compound, space group, system, theory, remark, result
La2MnIr4As3, P-4m2, -, GGA-PBEsol, not the ground state, DOS near E_F (about ±0.4 eV) 0.581 states/eV per atom; spin polarisation of the electronic states near the Fermi level 3.98 %; maximum atom-resolved spin moment 2.223 Bohr magnetons
tetragonal Ir₂Nb₅Zr, "P4̄m2, no. 115", -, AM05, -, DOS near E_F (about ±0.4 eV) 0.721 states/eV per atom
Ba2Sr2Zn, -, "(001) film, about 13 Å thick (on the ordered crystal's own axes), with La for the outermost Sr", r2SCAN meta-GGA, -, DOS near E_F (about ±0.2 eV) 2.196 states/eV per atom
orthorhombic AlAu₂Sr₂(100), "Fdd2, no. 43", thickness t = 10.8 Å, GGA-PBEsol, -, E_surf 0.75 J/m²
tetragonal AlAuTa₂, "P4mm, no. 99", -, HSEsol, -, theoretical VBM–CBM gap 0.00 eV
monoclinic MoW₅(110), "C2/m, no. 12", thickness t = 9.0 Å, r2SCAN meta-GGA, -, DOS near E_F (about ±0.2 eV) 0.675 states/eV per atom
monoclinic ordered Rb₀.₄Na₀.₆Br(010), "C2/m, no. 12", thickness t = 8.9 Å, HSE06 hybrid DFT, -, mean nearest-neighbour (NN) spacing 2.921 Å; vertical distance between the film's topmost and bottommost nuclei 6.958 Å; min. internuclear distance 2.724 Å
trigonal CdPb₂STe₂(112̄0), "P3̄m1, no. 164", thickness t = 10.8 Å, HSE06 hybrid DFT, -, E_surf 0.23 J/m²